Task: estimate the PBEsol result for CaLaSe₂ (I4₁/amd).
Answer: ΔE_f -2.00 eV/atom

Q: What does vdW-DF-C09 give for PtNi₂Cu₃ (Cm) (remark: doubtful: it includes the strain energy of another functional's geometry)?
A: The ΔE_f is -0.01 eV/atom.

Q: What does PBEsol give for La₃Si₂CO₉F₃ (Amm2)?
A: The ΔE_f is -3.02 eV/atom.

Q: What does HSE06 give for Ba3SrSi6 (Amm2) (remark: doubtful: it includes the strain energy of another functional's geometry)?
A: The ΔE_f is -0.40 eV/atom.

Task: estimate the r2SCAN result for Hf6AgSb2 (P-62m).
Answer: ΔE_f -0.35 eV/atom

Q: What does rVV10 give for LaFeSi₂ (Cmcm) (remark: doubtful: it includes the strain energy of another functional's geometry)?
A: The ΔE_f is -0.56 eV/atom.

Q: What does PBEsol give for ordered Mg₀.₂₅Zn₀.₇₅O (I4/mmm)?
A: The ΔE_f is -1.72 eV/atom.

Q: What does PBEsol give for Al₁₀As₅P₃Sb₂ (Pm)?
A: The ΔE_f is -0.22 eV/atom.